Simulation summary

- Al(CH3)3_ad → Al(CH3)2_ad + CH3_ad on Br-precovered Al3Ta(110) (Al-term., 7.2 Br_ad/nm²), slab cell with a surface area of 1.4 nm²: r2SCAN+rVV10//rev-vdW-DF2 (remark: the same calculation in rev-vdW-DF2 missed its lab check on clean surfaces' barriers; the layer has a lower arrangement that the search missed; the surface itself rearranges; counts from the reactant's rearranged layer; may include a further rebuilding of the surface; any barrier to entering the layer is left out) energy of the transition state relative to the gas-phase reactant -0.12 eV
- perovskite SrTiO3 with 4 Ba for Sr in 8 formula units, one quasi-random cell, (111) film at 0% biaxial strain, space group Cc, pseudocubic axes a ≤ b ≤ c: r2SCAN+rVV10 (remark: not checked against measurements; for one orientation of the dopants) lattice constant a 3.946 Å, lattice constant b 3.952 Å, lattice constant c 3.952 Å, volume per formula unit 61.61 Å³, mean bond angle at the anions that join octahedra 174.1 degrees
- amorphous In2O3, In atom (with a share of the trapped electrons; neighbours O at 2.03, 2.18 and 2.26 Å; nearest metal In at 2.77 Å; 2.91 Å from the defect) at interstitial H (charge -1; as a hydroxyl; nearest metals In at 2.7 Å, In at 2.8 Å, In at 2.9 Å, In at 3.2 Å and In at 3.7 Å): HSE06 ΔSCF on r2SCAN geometries (remark: not checked against measurements; a learned potential made the glass; metals trap two of the electrons, and in HSE06 such forms are almost never as stable as charge +1; without the cell's charged background, about 0.2 eV higher per unit of positive charge) core-level In 3d binding-energy shift (relative to its element's mean in the defect-free film) 0.18 eV
- LaF3(0001) slab, ligand transfer F* + AlH(CH3)2 → H* + AlF(CH3)2, which hands H to a top La atom (originally bonded to 9 F), 1.33 nm² slab cell: transition-state theory on rev-vdW-DF2//r2SCAN+rVV10 (remark: r2SCAN+rVV10 missed its lab check on barriers; a higher saddle may lie on the way; a lower path may exist; other bonds change too; the barrier may be largely the molecule's release from another site; the products lie above the transition state; the saddle may be that of another motion) log10 of the rate of crossing the barrier in s⁻¹ (from the gas at 1 Torr, per free site, 350 °C) 3.1, log10 of the rate constant of crossing the barrier in s⁻¹ (from the adsorbed state, 150 °C) 0.5, log10 of the rate constant of crossing the barrier in s⁻¹ (from the adsorbed state, 250 °C) 2.6, log10 of the rate constant of crossing the barrier in s⁻¹ (from the adsorbed state, 350 °C) 4.0
- wurtzite ZnO in P63mc, Li on Zn's site next to Li on Zn's site, in its lowest form at each charge: HSE (remark: not checked against measurements) change in formation energy at a hydrostatic volume change of -1.5% (charge -1, Fermi level at the valence band top) -50 meV, change in formation energy at a hydrostatic volume change of +1.5% (charge -1, Fermi level at the valence band top) 32 meV, change in formation energy at -2% biaxial strain in the (001) plane (charge -1, Fermi level at the valence band top) -113 meV, change in formation energy at +2% biaxial strain in the (001) plane (charge -1, Fermi level at the valence band top) 35 meV, change in formation energy at -1% strain under uniaxial stress along [100] in the most favourable orientation (charge -1, Fermi level at the valence band top) -33 meV, change in formation energy at +1% strain under uniaxial stress along [100] in the most favourable orientation (charge -1, Fermi level at the valence band top) -9 meV
- bare Si0.5Ge0.5(100), with buckled dimers (p(2×2)), B atom (in BF2; bonded to 2 F, and to Ge of the surface) of reacted BF3 (split into BF2 (on Ge) and F (on Si)), coverage 0.82 per nm²: r2SCAN on r2SCAN+rVV10 geometries (remark: one random arrangement of the alloy; other products may be lower; less sure, as electrons probably drifted into a level that the hole pulls down) Bader charge of B (with the core hole, counting its charge) 1.17 e, adsorbate's gain of Bader electrons with the core hole (which overstates the charge transfer) 0.94
- α-Al2O3, Zn_{Al}–N_{O} complex, charge -1, spin 1/2, about C1 symmetry, nucleus: Zn with 5 O at 1.94 to 2.19 Å and 1 N at 2.20 Å, part of the defect, 2.2 Å from the atom with the most spin: PBEsol on HSE06 geometries (remark: the isotropic part lacks core polarization) isotropic ⁶⁷Zn hyperfine coupling a 4.80 MHz, axial ⁶⁷Zn hyperfine coupling b (A∥ = a + 2b) 7.84 MHz
- amorphous ternary oxide containing gallium and zinc in a mole ratio of 5 to 1, O atom (bonded to 3 Ga at 1.86 to 1.93 Å) (the lower in coupling of 2 such), pristine, quenched model 7: r2SCAN with semicore states (remark: such values missed their lab check; a learned potential made the glass) quadrupole coupling C_Q of ¹⁷O 3.10 MHz